Calculated properties

MS0 predicts that Cr₂As(100) (P4/nmm) (5.2 Å thick) (remark: doubtful: it includes the strain energy of another functional's geometry) has a surface energy of 1.31 J/m2.
r2SCAN+SOC predicts that the (100) surface of Zr2Zn3 (Fdd2) (6.9 Å film) (remark: doubtful: it includes the strain energy of another functional's geometry) has a surface energy of 1.80 J/m2.
LDA predicts that K₂HgSeTe(100) (P2₁/m) (15.9 Å thick) (remark: doubtful: it includes the strain energy of another functional's geometry) has a surface energy of 0.15 J/m2.
r2SCAN+rVV10 predicts that Ge₃Si₂C(112̄0) (P3m1) (7.3 Å thick) (remark: doubtful: it includes the strain energy of another functional's geometry) has a surface energy of 0.83 J/m2.
HSE06 gives Pt₅Ni₇(001) (C2/m) (5.5 Å thick) (remark: doubtful: it includes the strain energy of another functional's geometry) a surface energy of 2.02 J/m2.
r2SCAN+SOC gives YScPt(101̄0) (P6̄2m) (18.3 Å thick) (remark: doubtful: it includes the strain energy of another functional's geometry) a surface energy of 1.33 J/m2.
WC gives Rh₃Ga₂Al₂(0001) (R3̄m) (6.7 Å thick) (remark: doubtful: it includes the strain energy of another functional's geometry) a surface energy of 1.31 J/m2.
LDA gives KNaPH(112̄0) (P3m1) (9.9 Å thick) (remark: doubtful: it includes the strain energy of another functional's geometry) a surface energy of 0.43 J/m2.
PET-OMat-S (machine-learned potential) gives Cs₂SeCl₆(110) (Fm3̄m) (14.5 Å thick) a surface energy of 0.07 J/m2.
r2SCAN predicts that MnRhP(010) (Pnma) (3.6 Å thick) has a surface energy of 1.64 J/m2.
r2SCAN gives GaAl₂N₃(010) (Cc) (14.1 Å thick) a surface energy of 2.29 J/m2.
PET-OMat-S+D3(BJ) (machine-learned potential) gives CdZn₂O₃(100) (I4̄m2) (6.6 Å thick) a surface energy of 1.08 J/m2.
PBEsol gives the (100) surface of Cd4MnS4Se (I-4) (13.8 Å film) a surface energy of 0.75 J/m2.
r2SCAN predicts that HfTiNiSi₃(010) (Amm2) (7.4 Å thick) (remark: doubtful: it includes the strain energy of another functional's geometry) has a surface energy of 1.72 J/m2.
PBEsol gives CrTaC₂(110) (P4/mmm) (4.3 Å thick) a surface energy of 1.71 J/m2.
HISS predicts that the (101) surface of RhCo (P4/mmm) (10.5 Å film) (remark: doubtful: it includes the strain energy of another functional's geometry) has a surface energy of 1.66 J/m2.
SevenNet-0 (machine-learned potential) predicts that SiC(010) (Cm) (5.9 Å thick) has a surface energy of 0.30 J/m2. Measurements on SiC (phase not stated) find a mean surface energy of 2.8 J/m² (ceramic).
r2SCAN predicts that Tl₂ZrSe₃(010) (P2₁/m) (8.0 Å thick) has a surface energy of 0.31 J/m2.
vdW-DF-cx gives AlAsO₄(100) (Cmmm) (9.0 Å thick) (remark: doubtful: it includes the strain energy of another functional's geometry) a surface energy of 2.46 J/m2.
PET-OMat-S (machine-learned potential) gives BaHfAs₂(112̄0) (P6₃/mmc) (8.0 Å thick) a surface energy of 0.61 J/m2.
HSE06 predicts that the (100) surface of BaPtPdIn2 (P4/nmm) (9.5 Å film) (remark: doubtful: it includes the strain energy of another functional's geometry) has a surface energy of 0.70 J/m2.
HSE06 gives LaZn₄(100) (Cmcm) (12.5 Å thick) (remark: doubtful: it includes the strain energy of another functional's geometry) a surface energy of 1.05 J/m2.
PBEsol gives In₃AlN₄(112̄0) (R3̄m) (4.8 Å thick) a surface energy of 1.91 J/m2.
rev-vdW-DF2 predicts that LaRu(112̄0) (P6₃/mmc) (7.3 Å thick) (remark: doubtful: it includes the strain energy of another functional's geometry) has a surface energy of 1.36 J/m2.
WC gives La₂AgCu(110) (Pmc2₁) (3.7 Å thick) (remark: doubtful: it includes the strain energy of another functional's geometry) a surface energy of 1.34 J/m2.
PBEsol gives SrPt₂As₂(010) (P2₁/c) (4.5 Å thick) a surface energy of 0.74 J/m2.
r2SCAN+rVV10 gives WCo₂Ni(100) (I4/mmm) (5.4 Å thick) a surface energy of 3.80 J/m2.
PET-OMAD-S (machine-learned potential) predicts that Sc₈C₂N₃(110) (C2/m) (16.6 Å thick) has a surface energy of 1.32 J/m2.
SOGGA gives Pb₅S₃Te₂(010) (R3̄m) (4.3 Å thick) (remark: doubtful: it includes the strain energy of another functional's geometry) a surface energy of 0.26 J/m2.
MACE-MPA-0 (machine-learned potential) gives the (11-20) surface of Ir3Zn (P-6m2) (6.8 Å film) a surface energy of 2.27 J/m2.
r2SCAN+SOC gives the (010) surface of ZnSnAsSb (Cc) (4.3 Å film) (remark: doubtful: it includes the strain energy of another functional's geometry) a surface energy of 0.48 J/m2.
PBEsol predicts that TiWP₂(112̄0) (P3̄m1) (11.2 Å thick) has a surface energy of 2.16 J/m2.